r2SCAN gives a Zn atom (bonded to 3 O; to 4 O without the defect; 1.75 Å from the defect) at an O vacancy (charge 0; the missing O was bonded to 1 In and 3 Zn; nearest metals Zn at 1.7 Å, In at 1.8 Å, Zn at 2.1 Å, Zn at 2.2 Å and Zn at 3.2 Å) in amorphous In-Zn oxide (In:Zn = 1:5) (remark: such values missed their lab check; a learned potential made the glass; includes a lasting rearrangement of the glass) a ⁶⁷Zn quadrupole coupling constant (C_Q) of -15.5 MHz and an electric-field-gradient (EFG) asymmetry η of 0.56.
r2SCAN gives a Zn atom (bonded to 4 O at 1.92 to 2.05 Å) (the lower in coupling of 2 such) in amorphous In-Ga-Zn oxide (In:Ga:Zn = 1:3:6) (defect-free, quenched sample 7) (remark: such values missed their lab check; a learned potential made the glass; the sign means little, as η is near 1) a ⁶⁷Zn quadrupole coupling constant (C_Q) of 20.9 MHz and an electric-field-gradient (EFG) asymmetry η of 0.94.
r2SCAN predicts that a Zn atom (bonded to 4 O; 3.68 Å from the defect) at an O vacancy holding two H (charge +2; as one H on metal and a hydroxyl; the missing O was bonded to 1 Ga and 3 Zn; nearest metals Ga at 1.7 Å, Zn at 2.1 Å, Zn at 2.3 Å, Zn at 2.9 Å and Ga at 3.4 Å) in amorphous Ga-Zn-O with Ga:Zn = 1:2 (remark: such values missed their lab check; a learned potential made the glass) has a ⁶⁷Zn quadrupole coupling constant (C_Q) of 29.6 MHz and an electric-field-gradient (EFG) asymmetry η of 0.61.
r2SCAN predicts that a Zn atom (bonded to 4 O at 1.90 to 2.09 Å) (the lower in coupling of 2 such) in amorphous Ga-Zn-O with Ga:Zn = 1:5 (defect-free, quenched sample 5) (remark: such values missed their lab check; a learned potential made the glass) has a ⁶⁷Zn quadrupole coupling constant (C_Q) of -26.1 MHz and an electric-field-gradient (EFG) asymmetry η of 0.47.
r2SCAN predicts that a Zn atom (bonded to 4 O; 3.83 Å from the defect) at an O vacancy holding one H (charge -1; as H on metal; the missing O was bonded to 3 In and 1 Zn; nearest metals Zn at 1.8 Å, In at 1.9 Å, Zn at 2.0 Å, In at 2.8 Å and In at 3.7 Å) in amorphous In-Zn-O with In:Zn = 1:3 (remark: such values missed their lab check; a learned potential made the glass; it may ionize in a larger cell; metals trap two of the electrons, and in HSE06 such forms are almost never as stable as charge +1; includes a lasting rearrangement of the glass) has a ⁶⁷Zn quadrupole coupling constant (C_Q) of -13.0 MHz and an electric-field-gradient (EFG) asymmetry η of 0.88.